Computed values

- SrPd(SO4)2 (#148): r²SCAN electrons per atom (filled shells, Pd 4d) 8.4, band centre from the valence band top (filled shells, Pd 4d) -1.80 eV, electrons per atom (filled shells, S 3p) 1.2, band centre from the valence band top (filled shells, S 3p) -6.98 eV, electrons per atom (filled shells, O 2p) 4.9, band centre from the valence band top (filled shells, O 2p) -3.77 eV
- Rb2C6O4Br2·2H2O (#14): r2SCAN+rVV10 electrons per atom (filled shells, O 2p) 4.8, band centre from the valence band top (filled shells, O 2p) -4.06 eV, electrons per atom (filled shells, Br 4p) 5.0, band centre from the valence band top (filled shells, Br 4p) -2.87 eV
- C10H7ClN2O2 (P21): r2SCAN+rVV10 electrons per atom (filled shells, N 2p) 3.5, band centre from the valence band top (filled shells, N 2p) -4.62 eV, electrons per atom (filled shells, Cl 3p) 5.1, band centre from the valence band top (filled shells, Cl 3p) -3.53 eV
- C24H16Cu2FeI4N8 (#2): r2SCAN+rVV10 electrons per atom (filled shells, Cu 3d) 9.6, band centre from the valence band top (filled shells, Cu 3d) -1.68 eV, electrons per atom (filled shells, Fe 3d) 6.5, band centre from the valence band top (filled shells, Fe 3d) -1.07 eV, electrons per atom (filled shells, C 2p) 2.6, band centre from the valence band top (filled shells, C 2p) -5.69 eV
- LaRhCu2 (#59): r²SCAN electrons per atom (filled shells, Cu 3d) 9.7, band centre from the Fermi level (filled shells, Cu 3d) -2.95 eV
- C2N3S3 (#14): r2SCAN+rVV10 electrons per atom (filled shells, C 2p) 2.3, band centre from the valence band top (filled shells, C 2p) -6.75 eV, electrons per atom (filled shells, N 2p) 3.5, band centre from the valence band top (filled shells, N 2p) -4.97 eV, electrons per atom (filled shells, S 3p) 3.3, band centre from the valence band top (filled shells, S 3p) -5.12 eV
- CeGa2H2 (P6/mmm): r²SCAN electrons per atom (filled shells, Ce 5d) 2.1, band centre from the Fermi level (filled shells, Ce 5d) -4.01 eV, electrons per atom (filled shells, Ce 4f) 1.3, band centre from the Fermi level (filled shells, Ce 4f) -0.37 eV, electrons per atom (filled shells, Ga 4s) 0.9, band centre from the Fermi level (filled shells, Ga 4s) -7.61 eV
- La2MnPt7P3 (#119): r²SCAN electrons per atom (filled shells, La 5d) 2.1, band centre from the Fermi level (filled shells, La 5d) -3.67 eV, electrons per atom (filled shells, La 4f) 0.2, band centre from the Fermi level (filled shells, La 4f) -2.55 eV, electrons per atom (filled shells, Mn 3d) 5.4, band centre from the Fermi level (filled shells, Mn 3d) -3.18 eV